compound, case, theory, remark, (2-/0) charge transition level below the CBM [eV], (2-/-) charge transition level below the CBM [eV]
interstitial molecular O2 in low-density amorphous InGaZnO4 (ρ = 4.75 g/cm³), "void-adjacent site where it sits as triplet O2 in charge state 0, neither O bonded to a metal", DD-PBE0, "a learned potential made the glass; not checked against measurements, and a related check on crystals missed; one site in one model; includes a lasting rearrangement of the glass", 0.72, 0.46